Within r²SCAN+D3(BJ)-ATM, Zn$_4$CuPt (No. 12) is found to have a density of states within about 0.2 eV of the Fermi energy of 0.280 states/eV per atom.
Within LDA (VWN), ordered Zr$_{1.5}$Ti$_{0.5}$PTe$_2$ (No. 6) is found to have a density of states within about 0.2 eV of the Fermi energy of 0.445 states/eV per atom.